First-principles data

## HgS [P3121]
DFT (PBEsol) results
length of lattice vector a: 3.868 Å
lattice constant c: 9.497 Å
mass per unit volume: 9.417 g/cm3
average nearest-neighbor distance ⟨dNN⟩: 2.651 Å
experiment: a = 4.149, c = 9.495 Å (α, cinnabar), density = 8.1 g/cm³ (cinnabar)

## CaAl2HfO6 [Imm2], at 9 GPa
DFT (PBEsol) results
length of lattice vector a: 5.132 Å
b-axis lattice constant: 7.278 Å
lattice constant c: 5.106 Å
mass per unit volume: 6.417 g/cm3
average nearest-neighbor distance ⟨dNN⟩: 1.914 Å
minimum distance from Hf to its nearest neighbors: 2.053 Å

## Cr3Fe3Sn2 [P-6m2]
DFT (PBE) results
length of lattice vector a: 5.500 Å
lattice constant c: 4.347 Å
mass per unit volume: 8.178 g/cm3
average nearest-neighbor distance ⟨dNN⟩: 2.471 Å
minimum distance from Sn to its nearest neighbors: 2.755 Å
maximum distance from Sn to its first-shell neighbors: 2.854 Å

## LuGe2 [Cmmm], (100) in-plane biaxial strain of +2%
r2SCAN meta-GGA results
length of lattice vector a: 3.826 Å
b-axis lattice constant: 16.06 Å
lattice constant c: 4.022 Å
mass per unit volume: 8.606 g/cm3
average nearest-neighbor distance ⟨dNN⟩: 2.740 Å
minimum distance from Ge to its nearest neighbors: 2.510 Å

## Mg2SnPCl3 [P4/mmm]
DFT-LDA results
length of lattice vector a: 5.334 Å
lattice constant c: 5.379 Å
mass per unit volume: 3.306 g/cm3
average nearest-neighbor distance ⟨dNN⟩: 2.667 Å

## Fe5CdO8 [F-43m]
DFT (PBE) results
length of lattice vector a: 8.626 Å
mass per unit volume: 5.377 g/cm3
average nearest-neighbor distance ⟨dNN⟩: 1.998 Å
minimum distance from Cd to its nearest neighbors: 2.116 Å
maximum distance from Cd to its first-shell neighbors: 2.116 Å

## PtCuAl4 [P4/mmm]
DFT (PBEsol) results
length of lattice vector a: 4.189 Å
lattice constant c: 5.700 Å
mass per unit volume: 6.084 g/cm3
average nearest-neighbor distance ⟨dNN⟩: 2.523 Å

## ordered Ga0.4Al0.6P0.4As0.6 [R3m]
DFT (PBE) results
length of lattice vector a: 3.991 Å
lattice constant c: 48.91 Å
mass per unit volume: 3.744 g/cm3
average nearest-neighbor distance ⟨dNN⟩: 2.428 Å